According to transition-state theory on HSE06-D3(BJ)//r²SCAN+rVV10, the reaction O-H* + MoOCl4 → O-MoOCl3* + HCl on Si0.5Ge0.5(100) carrying OH on the Si and H on the Ge of each dimer, alternately on either side of the row (lateral cell area 1.22 nm², under 10 Pa of gas) (remark: r2SCAN+rVV10 missed its lab check on sticking probabilities; an electron probably moves on adsorption; its electronic state is in doubt; one random arrangement of the alloy) has a log10 of the net rate per site in s⁻¹, ignoring competing reactions (150 °C) of 2.5, a log10 of the net rate per site in s⁻¹, ignoring competing reactions (250 °C) of 3.9, a log10 of the net rate per site in s⁻¹, ignoring competing reactions (350 °C) of 4.1 and a log10 of the net rate per site in s⁻¹, ignoring competing reactions (450 °C) of 4.1.
According to transition-state theory on r²SCAN+rVV10, the reaction Hf(MeCp)2Me2 → Hf(MeCp)Me2* + MeCp* (Hf(MeCp)2Me2 = dimethylbis(methylcyclopentadienyl)hafnium) at a full inhibitor layer of acetic acid (bound by AcOH → C2H3O2* + ½ H2; 7.4 per nm²) on bare (110) face of tungsten (lateral cell area 1.48 nm², under 10 Pa of gas) (remark: not checked against measurements; a surface atom is drawn up, over an unknown barrier; from a constrained structure, not a true saddle; the final products' energy is unknown; the inhibitors move aside, over an unknown barrier; with estimated vibrations) has a log10 of the net rate per site in s⁻¹, ignoring competing reactions (150 °C) of -111.5, a log10 of the net rate per site in s⁻¹, ignoring competing reactions (250 °C) of -90.8 and a log10 of the net rate per site in s⁻¹, ignoring competing reactions (350 °C) of -76.8.
According to rev-vdW-DF2//r²SCAN+rVV10, the reaction Mo(PhEt)2 → Mo(PhEt)* + PhEt* (Mo(PhEt)2 = bis(ethylbenzene)molybdenum) on bare Cu(111) (1.48 nm² cell) (remark: r2SCAN+rVV10 missed its lab check on barriers; crowded by its periodic images; the adsorbed molecule is an ion; the path was followed in a higher electronic state; the saddle covers only part of the step) has an activation barrier (from the adsorbed state) of 1.56 eV.
At the r²SCAN+rVV10 level, the reaction Ru(acac)3 → C15H20O6Ru* + H* (by C-H scission; Ru(acac)3 = tris(acetylacetonato)ruthenium) on bare (0001) face of ruthenium (1.57 nm² supercell) (remark: not checked against measurements) shows a reaction energy (from the separated reactants to the adsorbed products, with the surface annealed) of -4.46 eV.